PET-OMat-S (machine-learned potential) run on Cd2Mg in Fmmm, orthorhombic finished: volume per atom = 22 A^3/atom